Simulation summary

We ran HSE06 on r2SCAN geometries on a Zn atom (bonded to 4 O; 2.55 Å from the defect) at an O vacancy holding two H (charge 0; as two H on metals; the missing O was bonded to 2 In and 2 Zn; nearest metals Zn at 1.9 Å, In at 2.4 Å, Zn at 2.6 Å, In at 2.8 Å and Zn at 3.0 Å) in amorphous In-Zn oxide (In:Zn = 1:2) (remark: such values missed their lab check; a learned potential made the glass; the sign means little, as η is near 1) and found that its C_Q(⁶⁷Zn) is -18.7 MHz.

When a Zn atom (bonded to 4 O; 3.46 Å from the defect) at an O vacancy (charge +2; the missing O was bonded to 2 Ga and 2 Zn; nearest metals Zn at 2.1 Å, Ga at 2.5 Å, Ga at 2.6 Å, Ga at 2.6 Å and Zn at 2.7 Å) in a-GaZnO (Ga:Zn = 1:2) is calculated with HSE06 on r2SCAN geometries (remark: such values missed their lab check; a learned potential made the glass), the C_Q(⁶⁷Zn) is 33.6 MHz.

We ran LAK on r2SCAN geometries on a Zn atom (bonded to 4 O; 2.32 Å from the defect) at interstitial H (charge +1; as a hydroxyl; nearest metals Zn at 2.3 Å, Zn at 2.4 Å, In at 2.6 Å, In at 2.8 Å and In at 2.9 Å) in a-InZnO (In:Zn = 1:3) (remark: such values missed their lab check; a learned potential made the glass) and found that its C_Q(⁶⁷Zn) is 17.7 MHz.

We ran HSE06 on r2SCAN geometries on a Zn atom (bonded to 4 O; 3.75 Å from the defect) at interstitial H (charge +1; as a hydroxyl; nearest metals Zn at 2.4 Å, Zn at 2.5 Å, Zn at 2.5 Å, Zn at 2.6 Å and Zn at 2.6 Å) in a-GaZnO (Ga:Zn = 1:5) (remark: such values missed their lab check; a learned potential made the glass) and found that its C_Q(⁶⁷Zn) is 20.4 MHz.

When a Zn atom (bonded to 4 O at 1.91 to 2.11 Å) (the higher in coupling of 2 such) in a-GaZnO (Ga:Zn = 1:1) (non-defective cell, melt-quench realization 7) is calculated with DFT-r2SCAN (remark: such values missed their lab check; a learned potential made the glass), the C_Q(⁶⁷Zn) is 37.9 MHz and the electric field gradient asymmetry parameter is 0.40.

When a Zn atom (bonded to 4 O; 3.48 Å from the defect) at an O vacancy holding one H (charge +1; as H on metal; the missing O was bonded to 1 In, 1 Ga and 2 Zn; nearest metals Zn at 1.8 Å, Zn at 1.9 Å, In at 2.2 Å, Ga at 2.3 Å and Zn at 3.4 Å) in amorphous multicomponent oxide with In, Ga and Zn cations in a mole ratio of 2:1:3 is calculated with LAK on r2SCAN geometries (remark: such values missed their lab check; a learned potential made the glass), the C_Q(⁶⁷Zn) is 17.0 MHz.

We ran LAK on r2SCAN geometries on a Zn atom (bonded to 4 O and 1 H; to 4 O without the defect; 2.00 Å from the defect) at an O vacancy with one H 2.2 Å away (charge -1; as H on metal; the missing O was bonded to 1 Ga and 2 Zn; the metals nearest to the vacant site are Zn at 1.6 Å, Ga at 1.7 Å, Zn at 1.7 Å, Zn at 2.7 Å and Zn at 3.3 Å) in glassy InGaZnO₄ (remark: such values missed their lab check; a learned potential made the glass; it may ionize in a larger cell; metals trap two of the electrons, and in HSE06 such forms are almost never as stable as charge +1) and found that its C_Q(⁶⁷Zn) is -24.8 MHz.

When a Zn atom (bonded to 5 O; 3.19 Å from the defect) at interstitial H (charge +1; as a hydroxyl; nearest metals In at 2.6 Å, In at 2.6 Å, Zn at 2.7 Å, Zn at 2.7 Å and In at 3.0 Å) in amorphous multicomponent oxide with In, Ga and Zn cations in a mole ratio of 5:1:6 is calculated with LAK on r2SCAN geometries (remark: such values missed their lab check; a learned potential made the glass), the C_Q(⁶⁷Zn) is 27.8 MHz.